Computed values

At the transition-state theory on PBEsol with r2SCAN+rVV10's prefactor level, a single Co adatom on Ir(111) under 1.5% of biaxial compression (remark: not checked against measurements) shows a jump rate per path along the easiest diffusion direction at 25 °C of 2e+08 s⁻¹, a jump rate per path along the easiest diffusion direction at 100 °C of 1.3e+09 s⁻¹, a jump rate per path along the easiest diffusion direction at 250 °C of 1.1e+10 s⁻¹ and a jump rate per path along the easiest diffusion direction at 400 °C of 3.6e+10 s⁻¹. According to ωB97M-V/C-PCM//B3LYP-D4, the aqueous cleavage of the Ti-O bond of Ti(OH)3-OTi(OH)3 (a cluster model of TiO2) by OH⁻ (no further explicit waters, etchant at 1 mol/L, hydrolysis) (remark: this method missed its lab check; includes the metal's uptake of water; the metal may hold too few waters; with so few waters the separated reactants lie too high, so the etchant seems too reactive; forms with a further bridge, which can be much lower, were left out) has a Gibbs free energy of the reactant complex relative to the separated reactants at 25 °C of -124.1 kJ mol⁻¹, a free energy change from the separate reactants to the Ti-O bond-breaking transition state at 25 °C of -93.3 kJ mol⁻¹ and a product-complex free energy at 25 °C, referenced to the free reactants of -97.2 kJ mol⁻¹. According to DLPNO-CCSD(T)/CBS//B3LYP-D4 plus ωB97M-V/SMD solvation, the aqueous reaction HF + Ga(OH)2(NHGaF2(H2O))(H2O) → Ga(OH)2(NH2)(H2O) + GaF3(H2O) (undissociated molecules at 1 mol/L in pure water, no explicit solvent) (remark: checked against only a few measurements; the continuum hydrates HF too weakly) has a reaction free energy at 25 °C of -33.9 kJ mol⁻¹. At the DD-PBE0 on HSE06 geometries level, Fe on Ga's site next to Mg on Ga's site in β-Ga2O3 (C2/m) (charge 0, spin 2, on the Ga site with 6 O at a mean 2.00 Å and the Ga site with 6 O at a mean 2.00 Å, about C1 symmetry, nucleus: O with 1 Fe at 1.79 Å, 1 Ga at 1.88 Å and 1 Mg at 2.13 Å, 1.79 Å from the atom with the most spin) shows a ¹⁷O hyperfine coupling (A$_{xx}$ + A$_{yy}$ + A$_{zz}$)/3 of -7.89 MHz, an anisotropic part b of the ¹⁷O hyperfine interaction (A∥ = a$_{iso}$ + 2b) of 6.27 MHz, a ¹⁷O quadrupole coupling constant of -6.90 MHz and a site spin magnetisation (Voronoi-cell integration) of 0.044 electrons. At the r2SCAN+rVV10 level, the band of the symmetric C-H stretch of CH3 bonded to Al (4 modes per cell) at the reacting site after the step O-SiMe3* + Al2Me6 → O-Al2Me5* + SiMe4 (earlier: SiMe3(NMe2) binds at O-H and loses NMe2 as HNMe2) on α-cristobalite SiO$_2$(101) slab bearing 4.9 single silanols (≡Si-OH) per square nanometer of surface (in-plane cell area of 1.6 nm²) (remark: not checked against measurements; the product may have lower forms) shows an IR intensity per cell with the field normal to the surface of 3.6 km/mol. According to r2SCAN+rVV10, the etch reaction 1/2 Al2O3(s) + 3 HCl(g) + PEt3(g) → AlCl3(PEt3)(g) + 1.5 H2O(g) of bulk Al2O3 (R-3c) has an energy change of the overall reaction per etched atom of -0.24 eV. At the binary-encounter-Bethe (BEB) theory on G0W0 levels//ωB97X-D3(BJ) level, gaseous BiBr2 (name: bismuth dibromide) (remark: not checked against measurements) shows an energy of the electron-impact ionisation cross-section maximum of 55 eV. According to rev-vdW-DF2, the reaction SiH3Cl* → SiH2Cl* + H* on Si-terminated IrSi(011) (axes b < a < c) precovered with 10.2 F per nm² (1.57 nm² cell) (remark: this method missed its lab check on clean surfaces' barriers; the surface itself rearranges; the layer rearranges into a lower form than its reference; an adsorbed state may be short-lived; it may split as it lands; the layer has a lower arrangement that the search missed; the saddle has no imaginary mode on a rigid slab; counts from the reactant's rearranged layer; the top may be too high, as its layer is in a higher form than the reactant's; the search may have missed a lower arrangement of the layer; may include a further rebuilding of the surface; DFT didn't follow the whole path) has an activation barrier relative to the adsorbed reactant of 0.25 eV. At the PBEsol on r2SCAN geometries level, bismuth in place of an ruthenium atom in amorphous Ru$_{50}$Ti$_{50}$ (sample mean, one value per site) (remark: not checked against measurements; a learned potential made the glass; sites were chosen for an easy hop of the host's atom) shows a solute–vacancy binding energy for an adjacent Ru vacancy (positive = attraction) of 0.66 eV. At the r2SCAN+rVV10 level, the etch step (*N)2(*NH)SiCl + HCl(g) → (*N)(*NH)SiCl2 + *NH (HCl breaking the Si-N back bond (to *N)) on β-Si$_3$N$_4$(0001) surface with 6.0 Cl atoms and 6.0 NH groups per nm² (simulation cell of 1.50 nm²) (remark: the saddle covers only a later part of the step; the saddle may be that of another motion) shows a ZPE(TS) − ZPE(adsorbed reactant) of 0.10 eV and a zero-point correction to the barrier measured from the separated reactants of 0.12 eV. At the rev-vdW-DF2 level, subsurface interstitial N under the stepped Rh(211) surface (the most weakly bound atom of an adsorbed layer of 9.9 N atoms/nm² (7 per cell), with the others left on the surface, most stable site up to 2.15 Å deep) (remark: a whole plane shifted sideways, so it may depend on the slab's size) shows a max. host atom displacement (combined effect of all N in the cell) of 0.97 angstrom and a host-lattice strain energy per cell due to all N atoms of 3.77 eV. According to PBEsol ΔSCF on r2SCAN+rVV10 geometries, a Zr atom (in Cl3Zr; bonded to 3 Cl, and to 2 O of the surface) of the adsorbed product of the step O-H* + ZrCl4 → O-ZrCl3* + HCl on Ge(100)-2×1 surface saturated with H–Ge–Ge–OH dimers, all oriented the same way within a row (surface coverage 0.78 nm⁻²) (remark: its lab check passed, but had no case like this; its calibration, in a metal, may not carry over; the product may have lower forms; less sure, as electrons probably drifted into a level that the hole pulls down; less sure for a transition metal in a compound) has a Zr 3d5/2 BE (vs. E$_{vac}$ of the adsorbate-free surface, one-point calibration to experiment) of 186.06 eV. According to RPBE at r2SCAN's lattice, a Sb dopant on a Si site next to F in an interstitial position (Sb$_{Si}$–F$_{i}$) in zinc blende SiGe (ordered alloy host, Cs-symmetric defect with charge 0) (remark: the defect has a further local mode, which wasn't calculated) has a d(F–Si) at the defect (64-atom host supercell, 1 k-point) of 1.873 angstrom. At the ωB97M-V//ωB97X-D3(BJ) level, the gas-phase dissociative ionization e⁻ + SbH(tBu)2 → Sb(tBu)2⁺ + H + 2 e⁻ (remark: not checked against measurements) shows a 0 K thermochemical limit for the reaction of 9.80 eV. At the ωB97M-V/SMD//B3LYP-D4 level, the aqueous cleavage of the Mo-O bond of MoO2(OH)-OMoO2OH (a cluster model of MoO3) by OH⁻ (6 further explicit waters, etchant at 1 mol/L, hydrolysis) (remark: this method missed its lab check; the metal has fewer neighbors than in many solids, so may react far more easily than its film; the metal may hold too few waters; ωB97M-V's barriers on metals are below measured ones; forms with a further bridge, which can be much lower, were left out) shows an overall free-energy barrier ΔG‡ (25 °C, largest climb from the reactants or any earlier minimum) of 41.3 kJ mol⁻¹ and a log10 k (Eyring, per bond, k in s⁻¹, 25 °C, 1 M etchant) of 5.6. According to optB88-vdW on rev-vdW-DF2 geometries, an ordered monolayer of the phosphonic acid C12H27O3P (R-PO(OH)2 → RPO3H* + ½ H2, R = dodecyl) on clean Al(111) single-crystal surface (1-molecule cell, 3.63 molecules/nm²) (remark: not checked against measurements; noisy by about 0.05 eV) has a bare-surface work function Φ$_0$ of 4.23 eV. According to rev-vdW-DF2, CH$_2$CO on (010)-oriented NiSi with a mixed Ni/Si terminating layer (crystal axes chosen so that b < a < c) has a shortest C–Ni bond length between adsorbate and surface of 2.18 angstrom, a shortest C–Si bond length between adsorbate and surface of 1.90 angstrom, a shortest O–Si bond length between adsorbate and surface of 1.70 angstrom, a C–H bond length in the adsorbate of 1.09 angstrom, a d(C–C) in the adsorbate of 1.39 angstrom and a C–O bond length in the adsorbate of 1.37 angstrom. At the r2SCAN+rVV10 level, the band of the symmetric Mo-C stretch of C bonded to three Mo and O (one mode per cell) at the reacting site after the step Ru(dmbd)(CO)3 → Ru(dmbd)(CO)2* + CO* (dmbd = 2,3-dimethylbutadiene) on uncovered (110) face of molybdenum (in-plane cell area of 1.1 nm²) (remark: not checked against measurements; the product may have lower forms) shows an IR intensity per cell with the field normal to the surface of 0.1 km/mol. At the DD-PBE0 on HSE06 geometries level, a Ca dopant on a Ga site next to a P dopant on a N site (Ca$_{Ga}$–P$_{N}$) in gallium mononitride (charge 0, spin 1/2, about C3v symmetry, nucleus: Ca with 4 N at 2.18 to 2.58 Å and 1 P at 2.61 Å, part of the defect, 2.61 Å from the atom with the most spin) (remark: the isotropic part lacks core polarization) shows a ⁴³Ca Fermi contact coupling of -18.8 MHz and an anisotropic ⁴³Ca hyperfine constant b (A∥ = a + 2b) of -5.62 MHz. At the one-shot HSE06 on r2SCAN+rVV10 orbitals and geometries level, a free-standing (110) film of 6 cation layers cut from rutile (P42/mnm) SnO2 (2×1 cell, bare, doped with 1 Zn for Sn and 1 O vacancy per 43 Å² cell, dopants in the middle layers) (remark: not checked against measurements) shows a solution energy (taking up wurtzite ZnO and giving off rutile SnO2) of 2.236 eV per Zn. At the r²SCAN level, a B dopant on a C site next to F in an interstitial position (B$_{C}$–F$_{i}$) in 4H-carborundum (P6$_3$mc, hexagonal) (4H polytype, charge +2, Cs symmetry, atom: the defect's B, with 1 F and 2 Si as neighbours) shows a highest local vibrational mode (LVM) frequency with only this atom allowed to move of 916 cm⁻¹, a second-highest vibrational wavenumber from the single-atom partial Hessian (all other atoms frozen) of 890 cm⁻¹ and an Einstein wavenumber along the softest principal axis (all other atoms fixed) of 392 cm⁻¹. According to PBEsol on r2SCAN geometries, migration of the Zn interstitial in zirconium(IV) carbide (Fm-3m, cubic) (remark: not checked against measurements) has a migration barrier in all three dimensions of 1.55 eV and a transition-state solution energy of Zn, highest saddle, vs. elemental bulk Zn of 7.23 eV. According to B3LYP-D4/C-PCM, the transition state in the aqueous oxidation of the Si-Si bond of Si(SiH3)3-SiH3 (a cluster model of silicon) by H2SO5 (3 further explicit waters, etchant at 1 mol/L, its parts already together, one-step oxidation; at this point: 2 Si-O bonds form, Si-Si breaks, O-O breaks and 2 H transfers) has a distance between the central Si and the leaving Si of 2.446 angstrom, a magnitude of the imaginary vibrational frequency of 518 cm⁻¹, a Si···O distance for the bond being formed of 2.635 angstrom and an angle between the forming bond and the leaving-group bond of 44 degrees. At the HSE06 level, an O atom (bonded to 2 Si at 1.64 to 1.65 Å with an angle of 157°; 3.5 Å from the defect's centre; 1.8 Å into the amorphous SiO2 from the interface) at a Ge dangling bond (backed by two Ge and one Si) (charge 0; spin moment 1 μB; 0.5 Å into the Si0.25Ge0.75 from the interface) in a stack of SiO$_2$ on the (001) surface of relaxed Si$_{0.25}$Ge$_{0.75}$ (remark: one small model of the interface; the alloy is an ordered stand-in) shows an IAO partial charge on O in the ground state of -0.91 e.